Simulation summary

transition-state theory on r2SCAN+rVV10 gives MoOCl4 adsorbed on a full inhibitor layer of butylphosphonic acid (bound by BuPO3H2 → PC4H10O3* + ½ H2; 5.4 per nm²), less one molecule per cell, on clean (110) facet of W (supercell area 1.48 nm², p_gas = 10 Pa) (remark: not checked against measurements; each molecule is taken to wait as the bound ion; the adsorbed precursor is ionized, so this holds only at about one per cell; the reference layer relaxed to a lower form; with estimated vibrations) a log10 of the equilibrium fractional coverage by the intact molecule at 400 °C, ignoring reactions of 0.0.